Task: estimate the ωB97M-V//ωB97X-D3(BJ) result for gaseous MoCl(CO)2 (name: dicarbonylchloromolybdenum) (remark: not checked against measurements).
Answer: anion vertical detachment energy 2.74 eV

Q: What does r2SCAN-D4//ωB97X-D3(BJ) give for gaseous nPr (name: propyl radical) (remark: not checked against measurements; the ion is at best metastable)?
A: The anion vertical detachment energy is 0.13 eV.